First-principles data

formula  symmetry  case  theory  remark  total magnetic moment per atom [Bohr magnetons per atom]
plutonium iridium boride PuIr3B2  P6/mmm, hexagonal  -  PBEsol  -  0.86
bismuth chromium iodide BiCrI6  C2, monoclinic  -  r2SCAN+rVV10  -  0.38
lithium manganese zirconium selenide Li2MnZrSe4  P2/m, monoclinic  (010)-layered antiferromagnetic order  r²SCAN  -  0.00
MnFe4Pt3Pd4 intermetallic  Pmmm, orthorhombic  -  optB88-vdW  not the ground state  1.53